ωB97X-D3(BJ) run on an intermediate of the gas-phase ligand exchange Sc(Me-amd)Cp2 + AlH3 → ScHCp2 + AlH2(Me-amd), singlet, with both the old and the new bonds; Me-amd: N,N'-dimethylacetamidinate finished: entropy at 298 K and 1 bar relative to the separated reactants = -184.2 J/(mol K), Sc-Al distance (additional bond between the two reactants) = 3.17 Å, Sc-Al Mayer bond order (additional bond between the two reactants) = 0.23, total Hirshfeld charge on the first reactant's atoms = 0.19 e
ωB97X-D3(BJ) run on the reactant complex of the gas-phase ligand exchange HfH2I2 + BH3 → HfH3I + BH2I, singlet finished: entropy at 298 K and 1 bar relative to the separated reactants = -146.2 J/(mol K), Hf-B distance (additional bond between the two reactants) = 2.27 Å, Hf-B Mayer bond order (additional bond between the two reactants) = 0.56, Hf-H distance (additional bond between the two reactants) = 2.09 Å, Hf-H Mayer bond order (additional bond between the two reactants) = 0.32, H-B distance (additional bond between the two reactants) = 1.25 Å
ωB97X-D3(BJ) run on reactant adduct in the vapor-phase protolysis step RuClF(CO)3 + HF → RuF2(CO)3 + HCl, S = 0 finished: entropy at 298 K and 1 bar relative to the separated reactants = -149.9 J/(mol K), F-H distance (additional bond between the two reactants) = 1.18 Å, F-H Mayer bond order (additional bond between the two reactants) = 0.45, total Hirshfeld charge on the first reactant's atoms = 0.09 e
ωB97X-D3(BJ) run on reactant complex of the gas-phase abstraction Co(Me-amd)2 + H → Co(CH3NC(CH3)NCH2)(Me-amd) + H2, triplet; Me-amd: N,N'-dimethylacetamidinate finished: entropy at 298 K and 1 bar relative to the separated reactants = -106.4 J/(mol K), Co-H distance (additional bond between the two reactants) = 1.49 Å, Co-H Mayer bond order (additional bond between the two reactants) = 0.89, total Hirshfeld charge on the first reactant's atoms = 0.07 e, net spin population on the first reactant's atoms = 2.10